Simulation summary

| compound | system | method | remark | C 1s core ionization energy (relative to the vacuum level of the surface with no adsorbate, calibrated using one experimental peak) [eV] |
|---|---|---|---|---|
| fluorinated ZnO(10-10) surface of wurtzite, 11.9 F per nm² | C atom (bonded to 2 H, C and S) of intact adsorbed EtSH, coverage 0.75 per nm² | HSE06 ΔSCF on r²SCAN+rVV10 geometries | its lab check passed, but had no case like this; the surface is metastable, as it has a lower form; a bond of the surface opens | 292.49 |